First-principles data

compound & space group & case & method & electronic DOS in a window of about ±0.2 eV centered on the Fermi energy [states/eV per atom] & spin polarisation near the Fermi level [%] & maximum spin magnetic moment on a single atom [μ_B] & strain energy Es [meV per atom] & shear stress component [GPa] \\
\hline
DyFe3B2 & P6/mmm & sheared by +2.25% between the [11-20] and [0001] axes & PBEsol & 1.451 & -61.63 & 4.788 & 2.457 & 3.297 \\